Simulation summary

formula & space group & case & method & remark & result & measured \\
\hline
In$_{3}$GaS$_{4}$ & No. 6 & - & PBE+D3(BJ) & - & formation energy per atom -0.61 eV atom⁻¹ & - \\
HfSn2S6 & C2/m & at 1.5 GPa & DFT (LDA) & doubtful: the gap is so narrow that the bands may be crossed or inverted & calculated energy gap 0.14 eV & - \\
Ta₂WCN₂ & No. 6 & +2.4% uniaxial strain parallel to [001] & DFT-PBEsol & - & DOS near E$_{F}$ (about ±0.2 eV) 0.150 states/eV per atom & - \\
GaAl & No. 166 & (10$\bar{1}$0) in-plane biaxial strain of -1.5% & DFT (LDA) & - & calculated energy gap 0.00 eV & - \\
Ruddlesden-Popper strontium orthostannate & No. 139 & (001) in-plane biaxial strain of -0.5% & CHGNet 0.3.0 (machine-learned potential) & - & mean atomic volume 15.3 A^3/atom & - \\
spinel Sn3N4 & Fd-3m & - & DFT (LDA) & - & bulk elastic modulus 181 GPa & bulk modulus 149 GPa (γ, spinel, equation of state) \\
beta-tungsten disilicide & - & (10$\bar{1}$0) in-plane biaxial strain of +2.25% & B3LYP & - & calculated smallest direct gap 1.444 eV & - \\
Pb$_{2}$WO$_{5}$ & No. 62 & - & revTPSS & doubtful: it includes the strain energy of another functional's geometry & formation energy per atom -1.63 eV atom⁻¹ & - \\
InAlPAs & Pmm2 & -1.2% biaxial strain in the (001) plane & DFT-PBE & - & mean atomic volume 24.6 A^3/atom & - \\
Nb$_{2}$WMoSe$_{8}$ & No. 44 & - & DFT (LDA) & - & formation energy per atom -0.74 eV atom⁻¹ & - \\
In2GaAlN4 & Pc & -0.8% biaxial strain in the (001) plane & HSE06@PBE & - & calculated energy gap 2.05 eV & - \\
ReNbS$_{2}$Te$_{2}$ & - & freestanding sheet, biaxially strained in plane by +1.2% & DFT-HSE06 & - & calculated energy gap 1.18 eV & - \\